| compound | symmetry | case | theory | remark | result |
|---|---|---|---|---|---|
| LiIr2Tl | P6_3/mmc | in the LiCo2Tl lattice | DFT (PBE) | - | density of states N(E) averaged over approximately EF ± 0.2 eV 0.808 states/eV per atom |
| MnCoNi6 | P4/mmm | -1.5% [001] uniaxial strain, lateral dimensions fixed | DFT (PBE) | - | density of states N(E) averaged over approximately EF ± 0.2 eV 1.142 states/eV per atom; spin polarisation of the electronic states near the Fermi level -64.12 %; maximum atom-resolved spin moment 3.253 Bohr magnetons; E_strained − E_unstrained 2.006 meV atom⁻¹; axial stress under uniaxial loading (tensile positive) -4.141 GPa |
| Y2PTe2S | P-3m1 | at 2 GPa | DFT (r2SCAN) | - | density of states N(E) averaged over approximately EF ± 0.2 eV 0.913 states/eV per atom |
| TiWO5 | Amm2 | - | PBEsol+U | - | density of states N(E) averaged over approximately EF ± 0.2 eV 0.085 states/eV per atom |
| Lu3ZrSe4 | Pm-3m | on the lattice of Lu3ZrS4 | DFT (PBE) | doubtful | density of states N(E) averaged over approximately EF ± 0.2 eV 0.543 states/eV per atom |
| La2RuVO6 | P4/mmm | - | DFT (PBE) | doubtful | density of states N(E) averaged over approximately EF ± 0.2 eV 0.479 states/eV per atom; maximum atom-resolved spin moment 1.302 Bohr magnetons |
| Pb2BiTaO6 | P4/mmm | in the Ba2BiTaO6 lattice | DFT (PBE) | doubtful | density of states N(E) averaged over approximately EF ± 0.2 eV 0.142 states/eV per atom |
| LiPd | P-6m2 | biaxially strained by +3% in the (10-10) plane | DFT (PBEsol) | - | density of states N(E) averaged over approximately EF ± 0.2 eV 0.345 states/eV per atom; mean magnitude of the group velocity on the Fermi surface 7.297 10⁵ m/s; E_strained − E_unstrained 10.61 meV atom⁻¹; mean in-plane normal stress in the tension-positive convention 4.151 GPa |